DFT results

When Hf₀.₅Zr₀.₅O₂ (polar orthorhombic, No. 29) doped with Gd on 6.25% of cation sites and F on 3.12% of anion sites (zero stress, single Hf₁₅Zr₁₅Gd₂O₆₂F₂ SQS, homogeneous polarization switching via the tetragonal phase) is calculated with PBEsol (remark: the same calculation in r2SCAN+rVV10 missed its lab check; real films switch at far lower fields), the intrinsic coercive field from the maximum slope of the switching path, forward is 12.0 MV/cm and the intrinsic coercive field from the maximum slope of the switching path, backward is 11.4 MV/cm.
When fcc Al(100) with one adsorbed O atom per cell (128 Å² surface cell) is calculated with PBEsol + Boltzmann transport (remark: the same calculation in r2SCAN missed its lab check), the complement of the specularity parameter, 1 - p (0 for specular scattering) is 0.279, the excess resistivity × film thickness per surface, thick-film limit is 2.96 μΩ cm nm, the diffuse surface scattering cross section per defect is 26.7 Å² and the surface-defect resistivity increase times thickness, referred to the clean surface, per 1 nm⁻² of defects is 2.83 μΩ cm nm.
When the [Al(C₂H₅O₇P₂)(OH)(H₂O)₃]⁻ anion in water (octahedral, singlet, ligand bound by 2 phosphoryl O, protonated at alcohol O and phosphoryl O; ligand, in any protonation state: 1-hydroxyethane-1,1-diphosphonate) is calculated with ωB97M-V/SMD//B3LYP-D4 with no outer waters, the lowest Wiberg bond order from Al to the ligand's phosphoryl O is 0.44, the highest Wiberg bond order from Al to the ligand's phosphoryl O is 0.46, the Al-OH bond order (Wiberg) is 0.49, the lowest Al–OH2 Wiberg bond index is 0.32 and the highest Wiberg bond index (WBI) between Al and a coordinated water molecule is 0.34.
When a surface O atom (bonded to H and Si; level with the surface's top heavy atom; one of 9 alike) of silicon (111) surface with one OH bonded to every outermost atom is calculated with r2SCAN on r2SCAN+rVV10 geometries (remark: an idealized termination), the Bader charge on O in the ground state is -1.43 e and the Bader charge of O with the core hole (hole charge included) is -0.90 e.
We ran r2SCAN+rVV10 on the band of the antisymmetric N-H stretch of weakly hydrogen-bonded NH2 bonded to Al and Hf (one mode per cell) at the reacting site after the step N-H* + Hf(NMe2)4 → N-Hf(NMe2)3* + HNMe2 on AlN(10-10), with one NH2 on each top Al and one H on each top N (0.9 nm² cell) (remark: the product may have lower forms) and found that its average interatomic distance in the bonds that stretch is 1.022 Å and its H···N hydrogen-bond length is 2.26 Å.
When the gas-phase reaction Rh(MeCp)(C4H6) → Rh(C4H6) + MeCp (C4H6: butadiene) is calculated with a collision-limit estimate on CCSD(T)//PBE0-D3(BJ) (remark: not checked against measurements), the log10 of an upper bound on the high-pressure rate constant in s⁻¹ at 200 °C is -29.3, the log10 of an upper bound on the high-pressure rate constant in s⁻¹ at 300 °C is -20.5 and the log10 of an upper bound on the high-pressure rate constant in s⁻¹ at 400 °C is -14.3.
When CH₂CHCHCH₂(ads) on Rh(211) is calculated with rev-vdW-DF2 (remark: this method missed its lab check), the adsorption energy E_ads (negative = bound) is -2.88 eV and the formation energy w.r.t. CH₄(g) + H₂(g) is 1.89 eV.
When the gas-phase dissociation IrO(OH)2 → IrO(OH) + OH is calculated with B2GP-PLYP-D3(BJ)//ωB97X-D3(BJ) (remark: not checked against measurements), the bond dissociation energy at 0 K is 2.83 eV.
When interstitial F at the (211) twin boundary in C11b WSi₂ (Γ = 1/0.85 atoms/nm²) is calculated with PBEsol (remark: not checked against measurements), the solute-induced change in the work of separation per solute atom in the Rice-Wang model, lowest-energy site on either fracture surface (negative = embrittling) is -3.70 eV.
We ran r2SCAN with HSE06 band edges + a polaron self-interaction correction on a Ta dopant on a Ga site (Ta_Ga) in β-gallium oxide (4i site, CN = 6 (O), mean d = 2.00 Å) (remark: a lower state may be missing; such peaks were too low in GaN) and found that its Eem (radiative h⁺ capture, initial charge +1) is 2.32 eV.
We ran RPBE on rescaled r2SCAN geometries on C bound to the Pt vacancy in platinum dialuminide in #225 (C coordinated by 8 Al) (remark: not checked against measurements; a lower, broken-up form of the interstitial isn't counted) and found that its binding energy of interstitial carbon to the vacancy excluding ZPE (positive for attraction) is 2.40 eV and its trapping energy of interstitial carbon at the vacancy (positive if trapping is favourable, including r2SCAN zero-point energy) is 2.47 eV.
We ran ωB97M-V/SMD//B3LYP-D4 with no outer waters on aqueous [WO2(C3H2O4)(OH)2]²⁻ (distorted octahedral, singlet, ligand bound by 2 carboxyl O; ligand, in any protonation state: malonate) and found that its lowest W–O(carboxyl) Wiberg bond index is 0.30, its max WBI(W–O_carboxyl) is 0.31, its WBI for the terminal W–oxo bond is 1.59 and its W-OH bond order (Wiberg) is 0.70.
When V(SH)(g) + e⁻ → V(g) + SH⁻(g) is calculated with CCSD(T)//ωB97X-D3(BJ) (remark: not checked against measurements; a ground state's spin is unsure), the thermochemical threshold at 0 K is 0.80 eV.
We ran ωB97X-D3(BJ) on gaseous HfH3⁺ (singlet, cation of: hafnium trihydride) and found that its Hf–H interatomic distance (central atom to ligand) is 1.787 Å and its bond angle ∠(H–Hf–H) is 104 deg.
We ran r2SCAN on a vanadium dopant on a Si site in sinoite (disilicon dinitride oxide) and found that its number of unpaired electrons in the +1 charge state is 0.0, its number of unpaired electrons in the 0 charge state is 1, its number of unpaired electrons in the -1 charge state is 2, its number of unpaired electrons in the -2 charge state is 3, its V local moment for q = 0 (PAW sphere) is 0.96 Bohr magnetons and its V local moment for q = -1 (PAW sphere) is 1.80 Bohr magnetons.
When an O atom (bonded to 2 In and 1 Ga; 3.19 Å from the defect) at an O vacancy holding one H (charge +1; as H on metal; the missing O was bonded to 3 In and 1 Ga; nearest metals In at 2.1 Å, In at 2.4 Å, In at 2.5 Å, Ga at 3.2 Å and Ga at 3.4 Å) in amorphous In-Ga oxide (In:Ga = 3:1) is calculated with r2SCAN (remark: such values missed their lab check; a learned potential made the glass; includes a lasting rearrangement of the glass), the ¹⁷O C_Q is 5.08 MHz and the asymmetry ηQ of the quadrupole coupling tensor is 0.83.
We ran r2SCAN+rVV10 on the reaction O-GaMe2* + H2O → O-GaMe(OH)* + CH4 (co-reactant's ligand exchange; following O-H* + GaMe3 → O-GaMe2* + CH4; the grafted Ga is bonded to one O and one OH of the surface) on α-cristobalite SiO2(101) with 4.9 single silanols per nm² (1.63 nm² cell) and found that its TS distance between the Ga and O atoms that become bonded is 1.92 Å, its TS distance between the H and O atoms that become bonded is 1.37 Å, its TS distance between the H and C atoms that become bonded is 1.33 Å, its TS bond length of the shorter of the two O–H bonds that are cleaved is 1.07 Å, its TS bond length of the longer of the two O–H bonds that are cleaved is 1.33 Å and its TS bond length of the Ga–C bond that is cleaved is 2.16 Å.
We ran transition-state theory on HSE06-D3(BJ)//r2SCAN+rVV10 on the reaction O-H* + MoO2Cl2 → O-MoO2Cl* + HCl at a full inhibitor layer of bis(dimethylamino)dimethylsilane (bound by SiMe2(NMe2)2 + H* → SiC4H12N* + C2H7N; 1.8 per nm²) on amorphous Al2O3 with 7.2 OH per nm² (1.11 nm² cell, gas at 10 Pa) (remark: not checked against measurements; one patch of a glass that a learned potential made; the slab has a lower form; with estimated vibrations) and found that its base-10 logarithm of the per-site net rate in s⁻¹ at 250 °C, assuming no competing reactions is 2.1, its base-10 logarithm of the per-site net rate in s⁻¹ at 400 °C, assuming no competing reactions is 3.2 and its base-10 logarithm of the per-site net rate in s⁻¹ at 550 °C, assuming no competing reactions is 2.5.
When HCHO on bare CoSi₂(111) terminated by a Si-Co-Si trilayer (undissociated, 0.91 molecules/nm²) is calculated with RPBE (remark: not checked against measurements), the adsorption energy (negative if bound) is -0.64 eV.
When the gas-phase ion-pair formation e⁻ + CMe2 → CMe⁺ + CH3⁻ + e⁻ is calculated with B2GP-PLYP-D3(BJ)//ωB97X-D3(BJ) (remark: not checked against measurements; a ground state's spin is unsure), the thermochemical threshold at 0 K is 11.98 eV.
When the As + Br system (two neutral atoms in free space) (spin-polarized (unrestricted), lowest state found) is calculated with scalar-relativistic r2SCAN, the expectation value of the total spin-squared operator S² at r = 0.25 Å is 2.00, the expectation value of the total spin-squared operator S² at r = 0.3 Å is 0.00, the expectation value of the total spin-squared operator S² at r = 0.35 Å is 0.00, the expectation value of the total spin-squared operator S² at r = 0.4 Å is 0.00, the expectation value of the total spin-squared operator S² at r = 0.45 Å is 0.00 and the expectation value of the total spin-squared operator S² at r = 0.5 Å is 0.00.
When an isolated slab with 8 metal-atom layers built from bulk antipolar Pbca HfO₂ in the (001) orientation (orientation given in the axes of a 10.0 × 5.2 × 5.0 Å cell, both faces clean) is calculated with r2SCAN+rVV10 (remark: not checked against measurements), the CN_eff (cation layer 1 from the surface, two-face average) is 5.6, the CN_eff (cation layer 2 from the surface, two-face average) is 6.7, the CN_eff (cation layer 3 from the surface, two-face average) is 6.8 and the CN_eff (cation layer 4 from the surface, two-face average) is 6.9.
We ran HSE06 on LiIrGa2 in Fm-3m (remark: not checked against measurements) and found that its AFS (sum of spin-up and spin-down) is 36.4 Å⁻², its average carrier speed at the Fermi level is 11.0 ×10⁵ m/s and its N(EF) is 0.298 states/(eV atom).
When a surface Mo atom (bonded to 10 Mo; level with the surface's top heavy atom; one of 16 alike) of bare Mo(110) surface is calculated with r2SCAN+rVV10, the minimum Mo–Mo bond length is 2.65 Å and the largest bonded Mo–Mo distance is 3.14 Å.